| compound | system | theory | remark | ΔP_b from 0 to 1 MV/cm (E ∥ b, softer sense) [μC/cm2] | energy storage density at 1 MV/cm along b, in the softer direction [J/cm³] |
|---|---|---|---|---|---|
| TiO2 (anatase, 8 f.u.) with 2 of the Ti sites occupied by Er and 1 of the O sites vacant | lowest-energy config. found, stress = 0, SG P1, ideal anatase axes, a ≤ b, single domain, const. strain, T = 0 K | LDA | the same calculation in r2SCAN+rVV10 missed its lab check; the anatase cell is probably only metastable | 2.05 | 1.03 |